DFT results

Formula	Space group	Case	Theory	Remark	Result
decomposition of surface-bound RuOF₄ to surface-bound RuOF₃ and F on Ru(0001) with 7.9 coadsorbed NH per nm²	-	1.02 nm² cell	harmonic transition-state theory on RPBE//rev-vdW-DF2	the layer rearranges into a higher form than its reference, and a lower one may exist; the barrier may be too high, as the path starts above the reactants' lowest state; may be too fast, as any rise to the separated fragments isn't counted	200 °C forward rate constant, log10(k/s⁻¹) 6.4; 300 °C forward rate constant, log10(k/s⁻¹) 7.6; 400 °C forward rate constant, log10(k/s⁻¹) 8.4
α-cristobalite SiO₂(101) surface with 4.9 single silanol groups per nm²	-	band of the symmetric Si-C stretch of CH3 bonded to Si (one mode per cell) at the reacting site after the step O-H* + SiMe3(NMe2) → O-SiMe3* + HNMe2, 1.6 nm² cell	r²SCAN+rVV10	the product may have lower forms; less sure, as it couples to atoms that were held	relative contribution of the named vibration to the band 74 %
amorphous In-Ga-O with In:Ga = 2:1	-	Ga atom (bonded to 6 O; to 5 O without the defect; 3.81 Å from the defect) at interstitial H (charge -1; as H on metal; nearest metals In at 1.7 Å, Ga at 2.6 Å, In at 2.8 Å, In at 3.0 Å and In at 3.4 Å)	HSE06 on r²SCAN geometries	such values missed their lab check; a learned potential made the glass; usually not the lowest form at this charge; includes a lasting rearrangement of the glass	⁷¹Ga NMR quadrupolar coupling parameter C_Q -23.0 MHz
perovskite-phase CaTiO₃ with Bi occupying 4 of the Ca sites and Sc occupying 4 of the Ti sites in 8 formula units	-	one quasi-random cell, stress-free, space group Cc, pseudocubic axes a ≤ b ≤ c	PBEsol on r²SCAN+rVV10 geometries	not checked against measurements	average a-axis dynamical effective charge of titanium 5.72 e; site-averaged b-axis Born effective charge of titanium 5.72 e; site-averaged BEC of Ti along c 5.77 e; average a-axis dynamical effective charge of scandium 4.25 e; site-averaged b-axis Born effective charge of scandium 4.25 e; site-averaged BEC of Sc along c 4.16 e
MgO	-	Zn dopant on a Mg site, net spin 1 μB at charge +1 and 0 μB at charge 0	DD-r²SCAN	-	transition level ε(+/0) measured from the VBM 0.80 eV; donor ionization energy (+/0) 7.83 eV
wurtzite AlN	P63mc	B on Al's site next to Zr on Al's site, charge +1, C1 symmetry, local vibrational mode: the 3rd highest of 3 found about its light atoms, mostly of atoms other than the defect's B, in a phonon gap	RPBE at r²SCAN's lattice	its lab check passed, but had no case like this; the structure may be metastable in r2SCAN; the defect has a further local mode, which wasn't calculated	wave number within the harmonic approximation 589 cm^-1
V_O + F near the interface of a-SiO₂ on a-InGaZnO₄	-	2.2 Å into the amorphous InGaZnO4 from interface 1	DFT-r2SCAN	one site in one model; a lower structure may be missing; not checked against measurements	E_bind (> 0 if bound) relative to interstitial F 5.1 Å into amorphous InGaZnO₄, EF at VBM (a-InGaZnO₄) 2.16 eV
ZrHfO₄	Pc	Ga-La pair (Ga_Hf–La_Hf), polar orthorhombic phase, Hf and Zr in alternate (001) planes, charge -1, spin 1/2, about C1 symmetry, nucleus: Zr with 7 O at 2.05 to 2.24 Å, 2.24 Å from the atom with the most spin	DFT-HSE06	this charge is never the stable one; the isotropic part is numerically unsure by about 3 MHz; the isotropic part lacks core polarization	isotropic hyperfine parameter a for zirconium-91 13.9 MHz